Calculated properties

theta-Al2O3 [C2/m], Si on Al's site, charge 0, spin 1/2, on the Al site with 4 O at a mean 1.77 Å, about C1 symmetry by HSE06 (remark: this charge is never the stable one) -> total aluminum spin population 0.22 electrons, total oxygen spin population 0.41 electrons, total silicon spin population 0.37 electrons
wurtzite AlN [P6₃mc, no. 186], C on the N site paired with Hf on the Al site, q = -1, S = 1/2, approximate Cs symmetry by r2SCAN on HSE06 geometries -> total aluminum spin population 0.40 electrons, total carbon spin population 0.02 electrons, total hafnium spin population 0.27 electrons, total nitrogen spin population 0.32 electrons
monoclinic HfO₂ [P2₁/c, no. 14], Al on the Hf site paired with a Li interstitial, charge state +1, total spin 1/2, approximate point group C1 by PBEsol on HSE06 geometries -> total aluminum spin population 0.00 electrons, total hafnium spin population 0.00 electrons, total lithium spin population 0.00 electrons, total oxygen spin population 1.01 electrons
HfSiO₄ [I4₁/amd, no. 141], Al on the Si site paired with P on the Si site, q = +1, S = 1/2, approximate Cs symmetry by PBEsol on HSE06 geometries -> total aluminum spin population -0.01 electrons, total hafnium spin population -0.03 electrons, total oxygen spin population 1.04 electrons, total phosphorus spin population 0.00 electrons, total silicon spin population -0.01 electrons
rutile (TiO₂), Al on the Ti site paired with Ga on the Ti site, charge state -1, total spin 1/2, approximate point group C1 by DD-PBE0 on HSE06 geometries (remark: this charge is never the stable one) -> total aluminum spin population -0.01 electrons, total gallium spin population -0.01 electrons, total oxygen spin population 1.05 electrons, total titanium spin population -0.04 electrons
hexagonal GaN, Al on the Ga site paired with Cd on the Ga site, q = 0, S = 1/2, approximate Cs symmetry by HSE06 -> total aluminum spin population 0.00 electrons, total cadmium spin population 0.04 electrons, total gallium spin population -0.02 electrons, total nitrogen spin population 0.98 electrons